Calculated properties

Compound; Symmetry; Method; Wavelength of the reflectance dip [nm]; Reflectance at the dip [%]
In3Te; Pmmn; r2SCAN+rVV10; 610; 69